{"compound": "4H-SiC", "space_group": "P63mc", "system": "Pb on C's site, 4H polytype, hexagonal (h) C site, neutral, 1e20 defects/cm³, averaged over directions", "method": "PBEsol (partly with r2SCAN force constants) + T-matrix and Boltzmann transport", "remark": "the same calculation in r2SCAN missed its lab check; from a small supercell, whose images affect the defect strongly", "lattice thermal conductivity at 300 K (with only the defect's mass change) [W/(m K)]": 122, "lattice thermal conductivity at 300 K (with only the defect's force-constant change) [W/(m K)]": 252}
{"compound": "bixbyite In₂O₃", "system": "Zr(In), C2-symmetric In site, charge +1, no free-carrier scattering, 1e20 defects/cm³", "method": "r2SCAN + T-matrix and Boltzmann transport", "remark": "this method missed its lab check on dopants that give free carriers; the defect's scattering is probably a little low", "lattice thermal conductivity at 300 K (with only the defect's force-constant change) [W/(m K)]": 13.2}
{"compound": "cubic AsB", "space_group": "F4̄3m", "system": "Siᵢ, charge +2, no free-carrier scattering, 1e20 defects/cm³", "method": "PBEsol (partly with r2SCAN force constants) + T-matrix and Boltzmann transport", "remark": "the same calculation in r2SCAN missed its lab check on dopants that give free carriers; from a small supercell, whose images affect the defect strongly", "lattice thermal conductivity at 300 K (free paths limited by boundaries to 20 nm) [W/(m K)]": 15.2, "lattice thermal conductivity at 300 K (free paths limited by boundaries to 100 nm) [W/(m K)]": 34.0, "lattice thermal conductivity at 300 K (free paths limited by boundaries to 1000 nm) [W/(m K)]": 66.0}
{"compound": "monoclinic HfO2", "space_group": "P21/c", "system": "As on O's site, threefold O site, charge -1, As relaxed off the site, no free-carrier scattering, 1e20 defects/cm³, averaged over directions", "method": "PBEsol (partly with r2SCAN force constants) + T-matrix and Boltzmann transport", "remark": "the same calculation in r2SCAN missed its lab check on dopants that give free carriers; the defect's scattering is probably a little low; the host's anharmonic force constants fit less well than usual", "lattice thermal conductivity at 300 K (free paths limited by boundaries to 20 nm) [W/(m K)]": 4.30, "lattice thermal conductivity at 300 K (free paths limited by boundaries to 100 nm) [W/(m K)]": 6.19, "lattice thermal conductivity at 300 K (free paths limited by boundaries to 1000 nm) [W/(m K)]": 8.42}
{"compound": "cubic MgO", "space_group": "Fm3̄m", "system": "As(Mg), charge +3, no free-carrier scattering, 1e20 defects/cm³", "method": "HSE06 (partly with r2SCAN force constants) + T-matrix and Boltzmann transport", "remark": "the same calculation in r2SCAN missed its lab check on dopants that give free carriers; the defect's scattering is probably a little low", "lattice thermal conductivity at 300 K (with only the defect's force-constant change) [W/(m K)]": 44.2}
{"compound": "zinc-blende GeSi", "space_group": "F-43m", "system": "interstitial N, ordered model, charge -1, no free-carrier scattering", "method": "HSE06 (partly with r2SCAN force constants) + T-matrix and Boltzmann transport", "remark": "the same calculation in r2SCAN missed its lab check on dopants that give free carriers; from a small supercell, whose images affect the defect strongly; the real, disordered material conducts heat much less well", "lattice thermal conductivity at 300 K (1e17 defects/cm³) [W/(m K)]": 132, "lattice thermal conductivity at 300 K (1e18 defects/cm³) [W/(m K)]": 128, "lattice thermal conductivity at 300 K (1e19 defects/cm³) [W/(m K)]": 102, "lattice thermal conductivity at 300 K (1e20 defects/cm³) [W/(m K)]": 50.2, "lattice thermal conductivity at 300 K (1e21 defects/cm³) [W/(m K)]": 18.0}
{"compound": "sapphire (Al₂O₃)", "system": "Se(O), neutral, 1e20 defects/cm³, averaged over directions", "method": "HSE06 (partly with r2SCAN force constants) + T-matrix and Boltzmann transport", "remark": "the same calculation in r2SCAN missed its lab check", "lattice thermal conductivity at 300 K (with only the defect's mass change) [W/(m K)]": 31.0, "lattice thermal conductivity at 300 K (with only the defect's force-constant change) [W/(m K)]": 29.6}
{"compound": "diamond cubic Si", "space_group": "Fd3̄m", "system": "Ti(Si), neutral", "method": "HSE06 (partly with r2SCAN force constants) + T-matrix and Boltzmann transport", "remark": "the same calculation in r2SCAN missed its lab check; rough, as it's largely extrapolated to long waves; from a small supercell, whose images affect the defect strongly", "lattice thermal conductivity at 300 K (1e21 defects/cm³) [W/(m K)]": 28.1}
{"compound": "c-BN", "method": "HSE06 (partly with r2SCAN force constants) + Boltzmann transport (3- and 4-phonon and isotope scattering)", "remark": "only informally compared with measurements", "lattice thermal conductivity at 300 K (free paths limited by boundaries to 20 nm) [W/(m K)]": 69.3, "lattice thermal conductivity at 300 K (free paths limited by boundaries to 100 nm) [W/(m K)]": 225, "lattice thermal conductivity at 300 K (free paths limited by boundaries to 1000 nm) [W/(m K)]": 579}
{"compound": "ZnInGaO4", "space_group": "R3m", "system": "vacancy on O's site, ordered model, (1 Ga + 3 Zn)-coordinated O site, neutral, 1e20 defects/cm³", "method": "r2SCAN + T-matrix and Boltzmann transport", "remark": "this method missed its lab check; the real, disordered material conducts heat much less well; a lower structure may have been missed; this charge state may not be the stable one", "lattice thermal conductivity at 300 K (perpendicular to c) [W/(m K)]": 20.6, "lattice thermal conductivity at 300 K (along c) [W/(m K)]": 15.7}
{"compound": "cubic AlP", "system": "Ge(P), charge -1, no free-carrier scattering", "method": "HSE06 (partly with r2SCAN force constants) + T-matrix and Boltzmann transport", "remark": "the same calculation in r2SCAN missed its lab check on dopants that give free carriers; the defect's scattering is probably a little low", "lattice thermal conductivity at 300 K (1e17 defects/cm³) [W/(m K)]": 105, "lattice thermal conductivity at 300 K (1e18 defects/cm³) [W/(m K)]": 104, "lattice thermal conductivity at 300 K (1e19 defects/cm³) [W/(m K)]": 92.8, "lattice thermal conductivity at 300 K (1e20 defects/cm³) [W/(m K)]": 57.7, "lattice thermal conductivity at 300 K (1e21 defects/cm³) [W/(m K)]": 23.5}
{"compound": "beta-N₄Si₃", "system": "vanadium-on-silicon substitution, charge -1, 2 unpaired electrons, no free-carrier scattering, 1e20 defects/cm³, averaged over directions", "method": "r2SCAN + T-matrix and Boltzmann transport", "remark": "this method missed its lab check on dopants that give free carriers; the defect's scattering is probably a little low; leaves out scattering by the defect's spin or reorientation; this method makes the pure crystal's conductivity far too high", "lattice thermal conductivity at 300 K (free paths limited by boundaries to 20 nm) [W/(m K)]": 17.1, "lattice thermal conductivity at 300 K (free paths limited by boundaries to 100 nm) [W/(m K)]": 31.3, "lattice thermal conductivity at 300 K (free paths limited by boundaries to 1000 nm) [W/(m K)]": 52.3}
{"compound": "wurtzite AlN", "space_group": "P63mc", "system": "Zr on Al's site, charge +1, no free-carrier scattering, 1e20 defects/cm³, averaged over directions", "method": "r2SCAN + T-matrix and Boltzmann transport", "remark": "this method missed its lab check on dopants that give free carriers; the defect's scattering is probably a little low", "lattice thermal conductivity at 300 K (free paths limited by boundaries to 20 nm) [W/(m K)]": 29.0, "lattice thermal conductivity at 300 K (free paths limited by boundaries to 100 nm) [W/(m K)]": 59.1, "lattice thermal conductivity at 300 K (free paths limited by boundaries to 1000 nm) [W/(m K)]": 91.6}
{"compound": "zinc-blende InP", "space_group": "F4̄3m", "system": "F(P), neutral, F relaxed off the site, like an interstitial beside a vacancy, 1e20 defects/cm³", "method": "HSE06 (partly with r2SCAN force constants) + T-matrix and Boltzmann transport", "remark": "the same calculation in r2SCAN missed its lab check; rough, as an atom is too loosely held to be harmonic", "lattice thermal conductivity at 300 K (free paths limited by boundaries to 20 nm) [W/(m K)]": 3.19, "lattice thermal conductivity at 300 K (free paths limited by boundaries to 100 nm) [W/(m K)]": 5.56, "lattice thermal conductivity at 300 K (free paths limited by boundaries to 1000 nm) [W/(m K)]": 8.89}
{"compound": "C", "space_group": "Fd-3m", "system": "S on C's site, neutral", "method": "r2SCAN + T-matrix and Boltzmann transport", "remark": "this method missed its lab check; rough, as it's largely extrapolated to long waves", "lattice thermal conductivity at 300 K (1e21 defects/cm³) [W/(m K)]": 146}
{"compound": "monoclinic Ga₂O₃", "system": "Y(Ga), octahedral Ga site, neutral, 1e20 defects/cm³, averaged over directions", "method": "PBEsol (partly with r2SCAN force constants) + T-matrix and Boltzmann transport", "remark": "the same calculation in r2SCAN missed its lab check", "lattice thermal conductivity at 300 K (free paths limited by boundaries to 20 nm) [W/(m K)]": 5.17, "lattice thermal conductivity at 300 K (free paths limited by boundaries to 100 nm) [W/(m K)]": 7.87, "lattice thermal conductivity at 300 K (free paths limited by boundaries to 1000 nm) [W/(m K)]": 11.4}